DFT results

r2SCAN + SOC run on CuScHfS₄ in Imma (remark: The undoped crystal's own electrons and holes change the coefficient by 10 μV/K or more up to 10¹⁸ per cm³ at 300 K, up to 10¹⁹ at 600 K and up to 10²⁰ at 900 K, and the second set's often at heavier doping and lower temperature too. Those values, of which some even have their sign reversed, hang on the gap, and on giving electrons and holes the same relaxation time. r2SCAN usually makes a gap too narrow. HSE06 gives these bands a gap of 0.89 eV) finished: undoped conductivity over relaxation time (a, 300 K) = 0.034 ×10¹⁸ per Ω m s, undoped conductivity over relaxation time (a, 600 K) = 0.55 ×10¹⁸ per Ω m s, undoped conductivity over relaxation time (a, 900 K) = 1.8 ×10¹⁸ per Ω m s, undoped conductivity over relaxation time (b, 300 K) = 0.035 ×10¹⁸ per Ω m s, undoped conductivity over relaxation time (b, 600 K) = 0.61 ×10¹⁸ per Ω m s, undoped conductivity over relaxation time (b, 900 K) = 2.0 ×10¹⁸ per Ω m s
HSE06 + SOC run on BaAg₂SiSe₄ in I222 finished: undoped conductivity over relaxation time (a, 600 K) = 2e-05 ×10¹⁸ per Ω m s, undoped conductivity over relaxation time (a, 900 K) = 0.0020 ×10¹⁸ per Ω m s, undoped conductivity over relaxation time (b, 600 K) = 1.5e-05 ×10¹⁸ per Ω m s, undoped conductivity over relaxation time (b, 900 K) = 0.0015 ×10¹⁸ per Ω m s, undoped conductivity over relaxation time (c, 600 K) = 9.5e-06 ×10¹⁸ per Ω m s, undoped conductivity over relaxation time (c, 900 K) = 0.00098 ×10¹⁸ per Ω m s